Calculated properties

LAK with a full core hole on r2SCAN geometries run on amorphous 2:1:1 indium-gallium-zinc oxide, O atom (neighbours Ga at 1.87 Å (which has 5 O), In at 2.08 Å (4 O), In at 2.21 Å (5 O); 1.61 Å from the defect) at an O vacancy (charge +2; the missing O was bonded to 2 In, 1 Ga and 1 Zn; nearest metals In at 2.1 Å, Ga at 2.4 Å, In at 2.7 Å, Zn at 2.7 Å and In at 3.5 Å) (remark: such values missed their lab check; a learned potential made the glass) finished: O K-edge absorption onset shift relative to the same atom without the defect = -0.13 eV, E_centroid(with defect) − E_centroid(without defect) for the same atom's O K-edge absorption = -0.23 eV
r2SCAN with a full core hole run on amorphous In-Zn-O with In:Zn = 1:2, O atom (neighbours Zn at 2.03 Å (which has 5 O), In at 2.09 Å (3 O), In at 2.11 Å (5 O), Zn at 2.14 Å (4 O); 2.93 Å from the defect) at an O vacancy (charge 0; the missing O was bonded to 3 In and 1 Zn; nearest metals In at 1.2 Å, Zn at 2.1 Å, In at 2.3 Å, In at 3.1 Å and In at 3.2 Å) (remark: such values missed their lab check; a learned potential made the glass; the structure isn't a minimum in HSE06) finished: O K-edge absorption onset shift relative to the same atom without the defect = -0.43 eV, E_centroid(with defect) − E_centroid(without defect) for the same atom's O K-edge absorption = 0.12 eV
r2SCAN with a full core hole run on amorphous In-Ga oxide (In:Ga = 3:1), O atom (neighbours Ga at 1.98 Å (which has 4 O), Ga at 2.08 Å (5 O), In at 2.24 Å (5 O), In at 2.29 Å (5 O); 2.19 Å from the defect) at an O vacancy (charge +2; the missing O was bonded to 2 In and 1 Ga; nearest metals In at 2.3 Å, Ga at 2.3 Å, In at 2.4 Å, Ga at 3.2 Å and In at 3.4 Å) (remark: such values missed their lab check; a learned potential made the glass; includes a lasting rearrangement of the glass) finished: O K-edge absorption onset shift relative to the same atom without the defect = -0.20 eV, E_centroid(with defect) − E_centroid(without defect) for the same atom's O K-edge absorption = -0.37 eV
LAK with a full core hole on r2SCAN geometries run on amorphous 3:2:1 indium-gallium-zinc oxide, O atom (neighbours Ga at 1.89 Å (which has 4 O), In at 2.22 Å (6 O), Zn at 2.25 Å (5 O), In at 2.46 Å (6 O), In at 2.54 Å (4 O); 3.01 Å from the defect) at an O vacancy (charge 0; the missing O was bonded to 1 In, 1 Ga and 1 Zn; nearest metals In at 1.8 Å, Ga at 2.5 Å, Zn at 2.6 Å, Zn at 2.7 Å and In at 3.3 Å) (remark: such values missed their lab check; a learned potential made the glass; it may ionize in a larger cell) finished: O K-edge absorption onset shift relative to the same atom without the defect = -0.62 eV, E_centroid(with defect) − E_centroid(without defect) for the same atom's O K-edge absorption = -0.05 eV
LAK with a full core hole on r2SCAN geometries run on amorphous In-Zn-O with In:Zn = 2:1, O atom (neighbours In at 2.07 Å (which has 5 O), In at 2.10 Å (5 O), In at 2.13 Å (5 O); 2.63 Å from the defect) at an O vacancy (charge 0; the missing O was bonded to 3 In and 1 Zn; nearest metals In at 1.6 Å, In at 2.1 Å, In at 2.4 Å, Zn at 2.7 Å and In at 3.7 Å) (remark: such values missed their lab check; a learned potential made the glass; it may ionize in a larger cell) finished: O K-edge absorption onset shift relative to the same atom without the defect = 0.00 eV, E_centroid(with defect) − E_centroid(without defect) for the same atom's O K-edge absorption = 0.11 eV
r2SCAN with a full core hole run on amorphous Ga-Zn-O with Ga:Zn = 2:1, O atom (neighbours Ga at 1.83 Å (which has 4 O), Ga at 1.84 Å (4 O), Zn at 1.94 Å (4 O); 2.25 Å from the defect) at an O vacancy (charge 0; the missing O was bonded to 2 Ga and 1 Zn; nearest metals Ga at 1.4 Å, Ga at 1.7 Å, Zn at 2.3 Å, Ga at 3.1 Å and Ga at 3.1 Å) (remark: such values missed their lab check; a learned potential made the glass) finished: O K-edge absorption onset shift relative to the same atom without the defect = 0.38 eV, E_centroid(with defect) − E_centroid(without defect) for the same atom's O K-edge absorption = 0.09 eV
LAK with a full core hole on r2SCAN geometries run on amorphous 2:1:3 indium-gallium-zinc oxide, O atom (neighbours Ga at 1.95 Å (which has 5 O), Zn at 2.11 Å (3 O), In at 2.34 Å (5 O), In at 2.36 Å (6 O), In at 2.46 Å (5 O); 2.1 Å from the defect) at an O vacancy (charge 0; the missing O was bonded to 2 In and 1 Zn; nearest metals Zn at 1.3 Å, In at 2.1 Å, In at 2.2 Å, Ga at 2.9 Å and Ga at 3.0 Å) (remark: such values missed their lab check; a learned potential made the glass) finished: O K-edge absorption onset shift relative to the same atom without the defect = -0.29 eV, E_centroid(with defect) − E_centroid(without defect) for the same atom's O K-edge absorption = -0.29 eV
r2SCAN with half a core hole run on InGaZnO₄ (amorphous), hydroxyl's O at interstitial H (charge +1) (remark: such values missed their lab check; a learned potential made the glass; some sites aren't minima in HSE06; some sites include a lasting rearrangement of the glass) finished: O K-edge absorption onset shift relative to the same atom without the defect, maximum over 66 sites = 2.96 eV, 1σ dispersion of the change in onset position of the oxygen K absorption edge over 66 sites = 0.39 eV, per-atom defect-induced shift of the O K-edge onset, averaged over the 4 O sites coordinated by 2 In = 1.67 eV, E_onset(defect) − E_onset(defect-free) for the O K edge of the same atom, averaged over the 7 sites bound to 2 In and 1 Ga = 2.11 eV
LAK with a full core hole on r2SCAN geometries run on amorphous In-Ga-O with In:Ga = 1:2, O atom (neighbours Ga at 1.80 Å (which has 4 O), Ga at 1.92 Å (4 O), In at 2.22 Å (6 O); 3.12 Å from the defect) at an O vacancy (charge 0; the missing O was bonded to 3 Ga; nearest metals Ga at 1.5 Å, Ga at 1.6 Å, Ga at 2.6 Å, In at 3.1 Å and Ga at 3.4 Å) (remark: such values missed their lab check; a learned potential made the glass) finished: O K-edge absorption onset shift relative to the same atom without the defect = -0.47 eV, E_centroid(with defect) − E_centroid(without defect) for the same atom's O K-edge absorption = 0.07 eV
LAK with a full core hole on r2SCAN geometries run on amorphous In-Zn oxide (In:Zn = 1:5), O atom (neighbours Zn at 1.98 Å (which has 4 O), Zn at 2.01 Å (4 O), Zn at 2.02 Å (4 O), Zn at 2.14 Å (4 O), Zn at 2.24 Å (4 O); 2.37 Å from the defect) at an O vacancy (charge +2; the missing O was bonded to 4 Zn; nearest metals Zn at 1.7 Å, Zn at 2.4 Å, Zn at 2.7 Å, Zn at 2.9 Å and In at 3.1 Å) (remark: such values missed their lab check; a learned potential made the glass; includes a lasting rearrangement of the glass) finished: O K-edge absorption onset shift relative to the same atom without the defect = -0.16 eV, E_centroid(with defect) − E_centroid(without defect) for the same atom's O K-edge absorption = -0.80 eV
LAK with a full core hole on r2SCAN geometries run on amorphous 2:3:1 indium-gallium-zinc oxide, O atom (neighbours Ga at 1.83 Å (which has 4 O), Zn at 1.89 Å (5 O), In at 2.16 Å (5 O); 2.97 Å from the defect) at an O vacancy (charge 0; the missing O was bonded to 2 In and 1 Ga; nearest metals Ga at 1.5 Å, In at 2.4 Å, In at 2.5 Å, Zn at 2.9 Å and Ga at 2.9 Å) (remark: such values missed their lab check; a learned potential made the glass) finished: O K-edge absorption onset shift relative to the same atom without the defect = -0.16 eV, E_centroid(with defect) − E_centroid(without defect) for the same atom's O K-edge absorption = -0.02 eV
r2SCAN with half a core hole run on amorphous In-Ga oxide (In:Ga = 1:1), O atom (neighbours Ga at 1.96 Å (which has 4 O), Ga at 2.00 Å (4 O), In at 2.15 Å (5 O), In at 2.23 Å (6 O); 2.98 Å from the defect) at an O vacancy (charge +2; the missing O was bonded to 1 In and 2 Ga; nearest metals In at 2.2 Å, Ga at 2.4 Å, Ga at 2.8 Å, In at 2.9 Å and In at 3.4 Å) (remark: such values missed their lab check; a learned potential made the glass; includes a lasting rearrangement of the glass) finished: O K-edge absorption onset shift relative to the same atom without the defect = 0.46 eV, E_centroid(with defect) − E_centroid(without defect) for the same atom's O K-edge absorption = 0.10 eV
LAK with a full core hole on r2SCAN geometries run on amorphous Ga-Zn-O with Ga:Zn = 1:1, O atom (neighbours Ga at 1.86 Å (which has 5 O), Zn at 1.93 Å (4 O), Zn at 1.95 Å (5 O); 3.22 Å from the defect) at an O vacancy (charge +2; the missing O was bonded to 1 Ga and 3 Zn; nearest metals Ga at 2.5 Å, Zn at 2.6 Å, Zn at 2.7 Å, Zn at 2.8 Å and Ga at 3.6 Å) (remark: such values missed their lab check; a learned potential made the glass; includes a lasting rearrangement of the glass) finished: O K-edge absorption onset shift relative to the same atom without the defect = -0.97 eV, E_centroid(with defect) − E_centroid(without defect) for the same atom's O K-edge absorption = -0.07 eV
LAK with a full core hole on r2SCAN geometries run on amorphous 1:4:1 indium-gallium-zinc oxide, O atom (neighbours Ga at 1.90 Å (which has 4 O), Ga at 1.92 Å (4 O), In at 2.08 Å (4 O); 2.44 Å from the defect) at an O vacancy (charge 0; the missing O was bonded to 3 Ga; nearest metals Ga at 1.4 Å, Ga at 1.7 Å, Ga at 2.0 Å, Ga at 3.3 Å and Ga at 3.7 Å) (remark: such values missed their lab check; a learned potential made the glass; includes a lasting rearrangement of the glass) finished: O K-edge absorption onset shift relative to the same atom without the defect = 0.90 eV, E_centroid(with defect) − E_centroid(without defect) for the same atom's O K-edge absorption = -0.62 eV
r2SCAN with half a core hole run on amorphous 2:1:2 indium-gallium-zinc oxide, O atom (neighbours Ga at 1.95 Å (which has 4 O), Ga at 1.99 Å (4 O), Zn at 2.11 Å (5 O), In at 2.33 Å (5 O); 1.64 Å from the defect) at an O vacancy (charge +2; the missing O was bonded to 2 In, 1 Ga and 1 Zn; nearest metals Ga at 1.6 Å, Zn at 1.9 Å, In at 2.5 Å, In at 2.7 Å and In at 3.3 Å) (remark: such values missed their lab check; a learned potential made the glass; includes a lasting rearrangement of the glass) finished: O K-edge absorption onset shift relative to the same atom without the defect = -1.11 eV, E_centroid(with defect) − E_centroid(without defect) for the same atom's O K-edge absorption = -0.32 eV
r2SCAN with a full core hole run on In₂O₃ (amorphous), O atom (neighbours In at 2.05 Å (which has 4 O), In at 2.09 Å (5 O), In at 2.10 Å (6 O); 2.91 Å from the defect) at an O vacancy (charge 0; the missing O was bonded to 4 In; nearest metals In at 1.9 Å, In at 2.1 Å, In at 2.3 Å, In at 2.8 Å and In at 3.9 Å) (remark: such values missed their lab check; a learned potential made the glass; the structure isn't a minimum in HSE06; it may ionize in a larger cell) finished: O K-edge absorption onset shift relative to the same atom without the defect = -0.47 eV, E_centroid(with defect) − E_centroid(without defect) for the same atom's O K-edge absorption = -0.10 eV
LAK with a full core hole on r2SCAN geometries run on amorphous Ga-Zn oxide (Ga:Zn = 5:1), O atom (of a hydroxyl; neighbours Ga at 1.90 Å (which has 4 O), Zn at 1.97 Å (4 O); H at 1.032 Å; 1.03 Å from the defect) at interstitial H (charge +1; as a hydroxyl; nearest metals Ga at 2.3 Å, Zn at 2.3 Å, Ga at 2.7 Å, Ga at 3.0 Å and Ga at 3.6 Å) (remark: such values missed their lab check; a learned potential made the glass) finished: O K-edge absorption onset shift relative to the same atom without the defect = 1.06 eV, E_centroid(with defect) − E_centroid(without defect) for the same atom's O K-edge absorption = 1.24 eV
r2SCAN with a full core hole run on amorphous In-Ga-Zn oxide (In:Ga:Zn = 10:1:1), O atom (of a hydroxyl; neighbours In at 2.14 Å (which has 6 O), In at 2.25 Å (6 O), In at 2.30 Å (6 O); H at 0.989 Å; 0.99 Å from the defect) at interstitial H (charge +1; as a hydroxyl; nearest metals In at 2.4 Å, In at 2.6 Å, In at 2.7 Å, In at 2.8 Å and In at 3.1 Å) (remark: such values missed their lab check; a learned potential made the glass) finished: O K-edge absorption onset shift relative to the same atom without the defect = 2.25 eV, E_centroid(with defect) − E_centroid(without defect) for the same atom's O K-edge absorption = 1.27 eV
LAK with a full core hole on r2SCAN geometries run on amorphous Ga-Zn-O with Ga:Zn = 1:2, O atom (neighbours Ga at 1.83 Å (which has 4 O), Ga at 1.95 Å (5 O), Zn at 2.14 Å (4 O), Zn at 2.37 Å (5 O); 2.97 Å from the defect) at an O vacancy (charge +2; the missing O was bonded to 2 Ga and 1 Zn; nearest metals Zn at 2.8 Å, Ga at 2.9 Å, Ga at 3.0 Å, Zn at 3.0 Å and Ga at 3.3 Å) (remark: such values missed their lab check; a learned potential made the glass; includes a lasting rearrangement of the glass) finished: O K-edge absorption onset shift relative to the same atom without the defect = 0.20 eV, E_centroid(with defect) − E_centroid(without defect) for the same atom's O K-edge absorption = -0.19 eV
r2SCAN with a full core hole run on amorphous In-Zn-O with In:Zn = 5:1, O atom (of a hydroxyl; neighbours In at 2.14 Å (which has 5 O), In at 2.22 Å (6 O), In at 2.33 Å (5 O); H at 1.001 Å; 1.0 Å from the defect) at interstitial H (charge +1; as a hydroxyl; nearest metals In at 2.5 Å, In at 2.6 Å, In at 2.7 Å, In at 2.9 Å and In at 3.0 Å) (remark: such values missed their lab check; a learned potential made the glass) finished: O K-edge absorption onset shift relative to the same atom without the defect = 2.01 eV, E_centroid(with defect) − E_centroid(without defect) for the same atom's O K-edge absorption = 1.13 eV
r2SCAN with a full core hole run on amorphous Ga-Zn-O with Ga:Zn = 1:5, O atom (neighbours Ga at 1.85 Å (which has 4 O), Zn at 1.97 Å (4 O), Zn at 2.01 Å (4 O), Zn at 2.03 Å (3 O); 3.35 Å from the defect) at an O vacancy (charge 0; the missing O was bonded to 4 Zn; nearest metals Zn at 1.5 Å, Zn at 1.7 Å, Zn at 2.4 Å, Zn at 2.9 Å and Zn at 3.0 Å) (remark: such values missed their lab check; a learned potential made the glass; includes a lasting rearrangement of the glass) finished: O K-edge absorption onset shift relative to the same atom without the defect = -0.25 eV, E_centroid(with defect) − E_centroid(without defect) for the same atom's O K-edge absorption = -0.03 eV
LAK with a full core hole on r2SCAN geometries run on amorphous 5:1:3 indium-gallium-zinc oxide, O atom (neighbours Zn at 1.90 Å (which has 4 O), Zn at 2.01 Å (4 O), Zn at 2.03 Å (4 O), In at 2.29 Å (5 O); 3.36 Å from the defect) at an O vacancy (charge +2; the missing O was bonded to 2 In and 2 Zn; nearest metals In at 2.1 Å, Zn at 2.4 Å, In at 2.6 Å, Zn at 2.8 Å and Zn at 2.8 Å) (remark: such values missed their lab check; a learned potential made the glass; includes a lasting rearrangement of the glass) finished: O K-edge absorption onset shift relative to the same atom without the defect = -0.25 eV, E_centroid(with defect) − E_centroid(without defect) for the same atom's O K-edge absorption = 0.04 eV
LAK with a full core hole on r2SCAN geometries run on Ga₂O₃ (amorphous), O atom (neighbours Ga at 1.88 Å (which has 4 O), Ga at 1.93 Å (4 O), Ga at 1.94 Å (5 O); 2.36 Å from the defect) at an O vacancy (charge 0; the missing O was bonded to 3 Ga; nearest metals Ga at 1.5 Å, Ga at 1.6 Å, Ga at 2.1 Å, Ga at 3.2 Å and Ga at 3.4 Å) (remark: such values missed their lab check; a learned potential made the glass) finished: O K-edge absorption onset shift relative to the same atom without the defect = -0.53 eV, E_centroid(with defect) − E_centroid(without defect) for the same atom's O K-edge absorption = -0.07 eV
LAK with a full core hole on r2SCAN geometries run on amorphous In-Ga-O with In:Ga = 2:1, O atom (neighbours Ga at 2.00 Å (which has 5 O), In at 2.03 Å (5 O), In at 2.22 Å (6 O); 2.71 Å from the defect) at an O vacancy (charge 0; the missing O was bonded to 2 In and 1 Ga; nearest metals In at 1.7 Å, Ga at 1.9 Å, In at 2.4 Å, In at 3.4 Å and In at 3.4 Å) (remark: such values missed their lab check; a learned potential made the glass; it may ionize in a larger cell) finished: O K-edge absorption onset shift relative to the same atom without the defect = -0.57 eV, E_centroid(with defect) − E_centroid(without defect) for the same atom's O K-edge absorption = -0.08 eV
r2SCAN with a full core hole run on amorphous 1:3:2 indium-gallium-zinc oxide, O atom (of a hydroxyl; neighbours Ga at 1.87 Å (which has 4 O), In at 2.20 Å (5 O); H at 0.975 Å; 0.97 Å from the defect) at interstitial H (charge +1; as a hydroxyl; nearest metals Ga at 2.4 Å, In at 2.6 Å, Ga at 2.7 Å, Zn at 2.9 Å and Ga at 3.2 Å) (remark: such values missed their lab check; a learned potential made the glass) finished: O K-edge absorption onset shift relative to the same atom without the defect = 2.31 eV, E_centroid(with defect) − E_centroid(without defect) for the same atom's O K-edge absorption = 1.22 eV
r2SCAN with a full core hole run on amorphous 1:1:2 indium-gallium-zinc oxide, O atom (of a hydroxyl; neighbours Zn at 2.10 Å (which has 4 O), In at 2.18 Å (6 O), In at 2.35 Å (5 O); H at 0.996 Å; 1.0 Å from the defect) at interstitial H (charge +1; as a hydroxyl; nearest metals Zn at 2.2 Å, Zn at 2.5 Å, In at 2.6 Å, In at 2.8 Å and In at 2.8 Å) (remark: such values missed their lab check; a learned potential made the glass) finished: O K-edge absorption onset shift relative to the same atom without the defect = 1.70 eV, E_centroid(with defect) − E_centroid(without defect) for the same atom's O K-edge absorption = 0.82 eV
LAK with a full core hole on r2SCAN geometries run on amorphous 4:2:3 indium-gallium-zinc oxide, O atom (of a hydroxyl; neighbours Ga at 2.11 Å (which has 6 O), In at 2.18 Å (6 O), In at 2.51 Å (6 O); H at 1.008 Å; 1.01 Å from the defect) at interstitial H (charge +1; as a hydroxyl; nearest metals Ga at 2.5 Å, In at 2.5 Å, In at 2.6 Å, Ga at 2.7 Å and In at 2.8 Å) (remark: such values missed their lab check; a learned potential made the glass) finished: O K-edge absorption onset shift relative to the same atom without the defect = 1.53 eV, E_centroid(with defect) − E_centroid(without defect) for the same atom's O K-edge absorption = 1.02 eV
r2SCAN with half a core hole run on amorphous In-Ga-O with In:Ga = 1:5, O atom (neighbours Ga at 1.83 Å (which has 4 O), Ga at 2.01 Å (5 O), In at 2.24 Å (5 O); 3.27 Å from the defect) at an O vacancy (charge 0; the missing O was bonded to 2 In and 2 Ga; nearest metals In at 2.0 Å, In at 2.0 Å, Ga at 2.1 Å, Ga at 2.5 Å and Ga at 3.1 Å) (remark: such values missed their lab check; a learned potential made the glass) finished: O K-edge absorption onset shift relative to the same atom without the defect = -0.49 eV, E_centroid(with defect) − E_centroid(without defect) for the same atom's O K-edge absorption = 0.06 eV
r2SCAN with a full core hole run on amorphous 1:2:1 indium-gallium-zinc oxide, O atom (neighbours Ga at 1.81 Å (which has 4 O), Zn at 1.87 Å (3 O), In at 2.08 Å (5 O); 2.71 Å from the defect) at an O vacancy (charge 0; the missing O was bonded to 1 In, 1 Ga and 1 Zn; nearest metals Ga at 1.7 Å, In at 1.8 Å, Zn at 1.9 Å, Ga at 3.7 Å and In at 4.0 Å) (remark: such values missed their lab check; a learned potential made the glass) finished: O K-edge absorption onset shift relative to the same atom without the defect = 0.06 eV, E_centroid(with defect) − E_centroid(without defect) for the same atom's O K-edge absorption = 0.03 eV
LAK with a full core hole on r2SCAN geometries run on amorphous 1:3:6 indium-gallium-zinc oxide, O atom (of a hydroxyl; neighbours Zn at 1.94 Å (which has 4 O), Zn at 1.99 Å (5 O), Zn at 2.07 Å (5 O); H at 0.991 Å; 0.99 Å from the defect) at interstitial H (charge +1; as a hydroxyl; nearest metals Zn at 2.3 Å, Zn at 2.4 Å, Zn at 2.5 Å, Ga at 2.8 Å and Zn at 2.8 Å) (remark: such values missed their lab check; a learned potential made the glass) finished: O K-edge absorption onset shift relative to the same atom without the defect = 2.36 eV, E_centroid(with defect) − E_centroid(without defect) for the same atom's O K-edge absorption = 1.09 eV
r2SCAN with a full core hole run on amorphous In-Ga-Zn oxide (In:Ga:Zn = 3:1:2), O atom (neighbours Ga at 1.94 Å (which has 4 O), In at 2.22 Å (5 O), In at 2.22 Å (5 O), In at 2.30 Å (6 O); 1.67 Å from the defect) at an O vacancy (charge +2; the missing O was bonded to 2 In, 1 Ga and 1 Zn; nearest metals In at 2.0 Å, Ga at 2.1 Å, In at 2.6 Å, Zn at 2.8 Å and Zn at 3.2 Å) (remark: such values missed their lab check; a learned potential made the glass; includes a lasting rearrangement of the glass) finished: O K-edge absorption onset shift relative to the same atom without the defect = 0.33 eV, E_centroid(with defect) − E_centroid(without defect) for the same atom's O K-edge absorption = -0.48 eV
r2SCAN with a full core hole run on amorphous In-Ga-Zn oxide (In:Ga:Zn = 1:1:4), O atom (neighbours Zn at 1.96 Å (which has 4 O), Zn at 2.04 Å (4 O), Zn at 2.05 Å (4 O), In at 2.14 Å (5 O); 2.43 Å from the defect) at an O vacancy (charge +2; the missing O was bonded to 1 In and 3 Zn; nearest metals Zn at 1.8 Å, Zn at 2.0 Å, Zn at 2.2 Å, In at 2.4 Å and Ga at 3.5 Å) (remark: such values missed their lab check; a learned potential made the glass) finished: O K-edge absorption onset shift relative to the same atom without the defect = -0.31 eV, E_centroid(with defect) − E_centroid(without defect) for the same atom's O K-edge absorption = 0.01 eV